Simulation summary

rev-vdW-DF2 gives NH3 adsorbed on bare Ni(100) (coverage 1.04 per nm², intact) a shortest bond from adsorbate N to surface Ni of 2.00 Å.